Simulation summary

When PbCu6O8 in #225 is calculated with r²SCAN+U, the mass per unit volume is 5.99 g/cm^3 and the decomposition energy ΔE_d (compound minus competing phases) is 22 meV per atom. In experiments on it, the density is 6.1 g/cm³ (murdochite, calculated from unit cell, X-ray).
We ran r²SCAN+rVV10 on MgCr2Te4 in #227 and found that its mass per unit volume is 5.48 g/cm^3, its decomposition energy ΔE_d (compound minus competing phases) is 16 meV per atom and its cohesive energy E_c is 3.36 eV/atom.